We ran DFT-HSE06 on ordered NBr0.5Cl0.5 in C2/c, No. 15 and found that its computed least direct gap is 3.35 eV and its computed band gap with spin-orbit coupling is 3.27 eV.
We ran r2SCAN+rVV10 on C11H13N5NiOS4 in P2_1, No. 4 and found that its computed least direct gap is 1.25 eV.
We ran DFT-HSE06 on NiTe2O5 in Pnma, No. 62 and found that its computed least direct gap is 3.86 eV and its computed band gap with spin-orbit coupling is 3.80 eV.
When FrAtCl2 in R-3m is calculated with r2SCAN+rVV10, the computed least direct gap is 2.65 eV, the computed band gap with spin-orbit coupling is 1.94 eV and the computed least direct gap with spin-orbit coupling is 2.20 eV.
When RhPSe in Pca2_1, No. 29 is calculated with DFT-HSE06, the computed least direct gap is 2.20 eV and the computed band gap with spin-orbit coupling is 1.68 eV.
We ran DFT-HSE06 on AcBeGaO4 in I-4, No. 82 and found that its computed least direct gap is 5.43 eV, its computed band gap with spin-orbit coupling is 5.24 eV and its computed least direct gap with spin-orbit coupling is 5.24 eV.
We ran DFT-HSE06 on NaTlCa2Cl8 in P2/m, No. 10 and found that its computed least direct gap is 3.38 eV, its computed band gap with spin-orbit coupling is 3.27 eV and its computed least direct gap with spin-orbit coupling is 3.37 eV.
When Ni2FeAsO6 in R3, No. 146 is calculated with r2SCAN+U, the computed least direct gap is 2.13 eV.
When Na3GeS3 in P2_1/c, No. 14 is calculated with DFT-r2SCAN, the computed least direct gap is 3.01 eV.
When Sr2InF7 in P2_1/c, No. 14 is calculated with DFT-HSE06, the computed least direct gap is 7.48 eV and the computed band gap with spin-orbit coupling is 7.48 eV.
When C5H6O4Zn in P2/c, No. 13 is calculated with DFT-HSE06, the computed least direct gap is 6.85 eV and the computed band gap with spin-orbit coupling is 6.76 eV.
We ran DFT-HSE06 on GaAtBr in P1, No. 1 and found that its computed least direct gap is 2.47 eV, its computed band gap with spin-orbit coupling is 1.76 eV and its computed least direct gap with spin-orbit coupling is 1.76 eV.
When KAuCl2 in R-3m, No. 166 is calculated with DFT-HSE06, the computed least direct gap is 5.27 eV, the computed band gap with spin-orbit coupling is 4.71 eV and the computed least direct gap with spin-orbit coupling is 4.97 eV.
When PuO2(NO3) in Imm2, No. 44 is calculated with DFT-HSE06, the computed least direct gap is 3.39 eV.
We ran DFT-HSE06 on TlSmS2 in R-3m, No. 166 (remark: 4f levels left out) and found that its computed least direct gap is 3.08 eV, its computed band gap with spin-orbit coupling is 2.18 eV and its computed least direct gap with spin-orbit coupling is 3.06 eV.
We ran DFT-HSE06 on LiTa2SbO8 in Cmmm and found that its computed least direct gap is 4.07 eV, its computed band gap with spin-orbit coupling is 4.08 eV and its computed least direct gap with spin-orbit coupling is 4.08 eV.
When Ac2NiSnO6 in P2_1/c, No. 14 is calculated with r2SCAN+U, the computed least direct gap is 3.52 eV and the computed band gap with spin-orbit coupling is 3.52 eV.
We ran DFT-HSE06 on Bi4MnSe7 in C2/m, No. 12 and found that its computed least direct gap is 1.35 eV.
When RaCuP2O7 in P-1 is calculated with DFT-r2SCAN, the computed least direct gap is 1.87 eV and the computed band gap with spin-orbit coupling is 1.85 eV.
When RbLiMo3O10 in Pnma is calculated with DFT-HSE06, the computed least direct gap is 4.39 eV and the computed band gap with spin-orbit coupling is 4.19 eV.
We ran DFT-HSE06 on Li3MnH7 in Cm, No. 8 and found that its computed least direct gap is 2.82 eV.
We ran DFT-HSE06 on La2Bi7O14 in P1, No. 1 and found that its computed least direct gap is 1.26 eV.
We ran DFT-HSE06 on YAg3Sc2Te6 in C2/m, No. 12 and found that its computed least direct gap is 1.58 eV, its computed band gap with spin-orbit coupling is 0.90 eV and its computed least direct gap with spin-orbit coupling is 1.48 eV.
We ran DFT-HSE06 on MgCdSe2 in P3m1 and found that its computed least direct gap is 2.00 eV, its computed band gap with spin-orbit coupling is 1.86 eV and its computed least direct gap with spin-orbit coupling is 1.86 eV.